Calculated properties

AgSn2InTe4 in Imma, Imma order with 62% unlike pairs
functional: LDA
density of electronic states g(E) within roughly 0.4 eV on either side of the Fermi level: 0.444 states/eV per atom